Computed values

formula & case & method & remark & Hf 4f7/2 binding energy (referenced to the vacuum level of the adsorbate-free surface, calibrated to one measured line) [eV] \\
\hline
hydroxyl-covered monoclinic HfO2(-111) with OH densities of 2.3 nm⁻² (terminal) and 2.3 nm⁻² (bridging) & surface Hf atom (bonded to 6 O, and to Cl of the adsorbate; 1.6 Å below the adsorbate-free surface's top heavy atom; one of 2 alike) beside the adsorbed product of the step O-H* + TaCl5 → O-TaCl4* + HCl, adsorption density 0.76 nm⁻² & PBEsol ΔSCF on r²SCAN+rVV10 geometries & its lab check passed, but had no case like this; its calibration, in a metal, may not carry over; the product may have lower forms; less sure for a transition metal in a compound & 21.18 \\